| compound | symmetry | system | functional | remark | result |
|---|---|---|---|---|---|
| CuIrMgZr | F-43m, no. 216 | - | DFT (LDA) | - | softest optical mode frequency at q = 0 (negative if unstable) 117.3 cm^-1 |
| KO₃Ta | Pm-3m, no. 221 | - | DFT-PBEsol | doubtful: two programs disagree under PBEsol | softest optical mode frequency at q = 0 (negative if unstable) 59.24 cm^-1 |
| Ag₂Sb | C2/c, no. 15 | - | DFT-PBEsol | - | softest optical mode frequency at q = 0 (negative if unstable) 31.13 cm^-1; electron-phonon coupling parameter 1.128; electron mean free path (EMFP) at 300 K 3.248 nm |
| AlIn₂La | P4/mmm, no. 123 | - | DFT-r2SCAN | - | softest optical mode frequency at q = 0 (negative if unstable) 69.25 cm^-1 |
| HgPtTi | P4/nmm, no. 129 | - | DFT-r2SCAN | - | softest optical mode frequency at q = 0 (negative if unstable) 42.08 cm^-1 |
| Ge₂HfNbTa₂ | Cmcm, no. 63 | pressurized to 5 GPa | DFT-PBEsol | - | softest optical mode frequency at q = 0 (negative if unstable) -50.86 cm^-1 |
| Al₂Sc₃Zn | P4/mmm, no. 123 | - | DFT-PBEsol | - | softest optical mode frequency at q = 0 (negative if unstable) 118.2 cm^-1; ab-plane electron-phonon resistivity at 300 K 20.43 micro-ohm cm; phonon resistivity ρph parallel to c at T = 300 K 30.63 micro-ohm cm; electron-phonon coupling parameter 0.187; electron mean free path (EMFP) at 300 K 8.705 nm |
| Rb6Au4BrCl | I4/mmm | - | BEEF-vdW | - | softest optical mode frequency at q = 0 (negative if unstable) 17.30 cm^-1 |
| MnO | P6₃mc, no. 186 | - | MACE-MPA-0 (machine-learned potential) | not the ground state | softest optical mode frequency at q = 0 (negative if unstable) 61.94 cm^-1 |
| CaGeMg | P4/nmm, no. 129 | - | DFT-PBEsol | - | softest optical mode frequency at q = 0 (negative if unstable) 106.6 cm^-1 |
| La3Au3Bi2SbH3 | R3 | - | DFT-r2SCAN | - | softest optical mode frequency at q = 0 (negative if unstable) 40.15 cm^-1 |
| Hg₄MgSe₄Te₂Zn | Cm, no. 8 | - | PET-MAD-S 1.6 (machine-learned potential) | - | softest optical mode frequency at q = 0 (negative if unstable) 22.23 cm^-1 |
| S₅Ta₂ | C2/m, no. 12 | - | MACE-MPA-0 (machine-learned potential) | - | softest optical mode frequency at q = 0 (negative if unstable) -66.96 cm^-1 |
| h-BN | P6₃/mmc, no. 194 | under +1.2% shear between [11-20] and [0001] | r2SCAN+rVV10 | - | softest optical mode frequency at q = 0 (negative if unstable) 52.74 cm^-1 |
| MgPb₃Se₄ | P4/mmm, no. 123 | - | PET-OMat-S (machine-learned potential) | - | softest optical mode frequency at q = 0 (negative if unstable) -93.92 cm^-1 |
| In3GaP3As | Pm | -2.25% biaxial strain in the (001) plane | PET-OMAD-S+D3(BJ) (machine-learned potential) | - | softest optical mode frequency at q = 0 (negative if unstable) 47.18 cm^-1 |
| BeMg₃Se₄ | I-42m, no. 121 | - | DFT-PBEsol | - | softest optical mode frequency at q = 0 (negative if unstable) 80.89 cm^-1; mean electronic dielectric constant ε∞ 5.160; static refractive index n(0) averaged over directions 2.271; birefringence (ne − no) -0.007 |
| HgSe | P3₂21, no. 154 | ε = -2.25% along [1-100], all other strain components zero | DFT-HSE06 | - | softest optical mode frequency at q = 0 (negative if unstable) 27.90 cm^-1 |
| C₃N₂Nb₆ | C2/m, no. 12 | - | DFT-PBEsol | - | softest optical mode frequency at q = 0 (negative if unstable) 159.9 cm^-1; electron-phonon coupling parameter 0.634; electron mean free path (EMFP) at 300 K 4.212 nm |
| YGe3 | Cmcm | +2.4% biaxial strain in the (010) plane, other dimensions held | DFT-PBEsol | - | softest optical mode frequency at q = 0 (negative if unstable) 47.44 cm^-1 |
| Cd₂Hf₃Ru | P4/mmm, no. 123 | - | PET-OMat-S (machine-learned potential) | - | softest optical mode frequency at q = 0 (negative if unstable) 52.18 cm^-1 |
| VPtNi | P-6m2 | - | DFT-PBEsol | - | softest optical mode frequency at q = 0 (negative if unstable) 78.54 cm^-1 |
| Br₅Cs₂IZr | I4mm, no. 107 | - | DFT-HSE06 | - | softest optical mode frequency at q = 0 (negative if unstable) 14.10 cm^-1 |
| BaO₇Te₂Zn | Ama2, no. 40 | - | DFT-PBEsol | - | softest optical mode frequency at q = 0 (negative if unstable) 56.74 cm^-1; mean electronic dielectric constant ε∞ 4.438; static refractive index n(0) averaged over directions 2.107 |
| AlGaLaMn₂Si | P4mm, no. 99 | - | DFT-r2SCAN | doubtful: it relaxed to a cell whose proportions differ from the given one's by over 8% | softest optical mode frequency at q = 0 (negative if unstable) -83.50 cm^-1 |
| SiTe | Cmc21 | - | r2SCAN+D3(BJ) | - | softest optical mode frequency at q = 0 (negative if unstable) 57.14 cm^-1 |
| LaMgPt | P4/nmm, no. 129 | - | DFT-PBEsol | - | softest optical mode frequency at q = 0 (negative if unstable) 60.20 cm^-1; ab-plane electron-phonon resistivity at 300 K 26.19 micro-ohm cm; phonon resistivity ρph parallel to c at T = 300 K 57.80 micro-ohm cm; electron-phonon coupling parameter 0.486; electron mean free path (EMFP) at 300 K 4.954 nm |
| anti-ThCr2Si2-type BiLa₂O₂ | - | -1.6% (001) biaxial strain | SevenNet-l3i5 (machine-learned potential) | - | softest optical mode frequency at q = 0 (negative if unstable) 55.53 cm^-1 |
| ordered Cs₂Te₀.₅Se₀.₅ | P4/mmm, no. 123 | - | PBEsol+D3(BJ)-ATM | - | softest optical mode frequency at q = 0 (negative if unstable) 38.54 cm^-1; mean electronic dielectric constant ε∞ 3.794; static refractive index n(0) averaged over directions 1.948 |
| AgAuSn | I4mm, no. 107 | - | PET-MAD-S 1.6 (machine-learned potential) | - | softest optical mode frequency at q = 0 (negative if unstable) 68.58 cm^-1 |
| CuH₂Hf₂ | I4/mmm, no. 139 | - | DFT-PBEsol | - | softest optical mode frequency at q = 0 (negative if unstable) 97.16 cm^-1 |
| N₃Ta₂V | P6₃/mmc, no. 194 | - | PET-MAD-S 1.6 (machine-learned potential) | - | softest optical mode frequency at q = 0 (negative if unstable) 75.59 cm^-1 |